CaLiNa7As (space group P4/nmm, tetragonal)
functional: DFT (PBE)
mass per unit volume: 1.46 g cm⁻³
signed distance to the hull of all other phases (positive above): 39 meV per atom
E_coh: 1.69 eV/atom
D(EF): 0.37 per eV per atom